Calculations on monoclinic Hf6Al2PN [#12] with hybrid DFT (HSE06) yield a calculated energy band gap of 0.00 eV.
With DFT (PBEsol), we obtain for rhombohedral HgZn2S2Se [#160] (remark: doubtful: the gap is so narrow that the bands may be crossed or inverted) a calculated energy band gap of 0.03 eV.